At the GGA-PBE level, CsCl-type CuSc shows a density of states within about 0.4 eV of the Fermi level of 0.830 states/eV per atom, a shear modulus (Hill average) of 40.13 GPa, a Young's modulus (Hill average) of 104.6 GPa, an elastic constant C11 of 129.8 GPa, an elastic constant C12 of 68.31 GPa and an elastic constant C44 of 47.96 GPa.
At the WC level, orthorhombic tungsten diphosphide shows a density of states within about 0.4 eV of the Fermi level of 0.187 states/eV per atom.
At the r2SCAN+D3(BJ) level, a substitutional nitrogen impurity at the oxygen site in tetragonal copper(II) oxide (P4_2/mmc, No. 131) (25% N doping) shows a density of states within about 0.4 eV of the Fermi level of 0.441 states/eV per atom.
According to optB86b-vdW, a 2D slab of Nb2STeSe2 has a density of states within about 0.4 eV of the Fermi level of 0.682 states/eV per atom.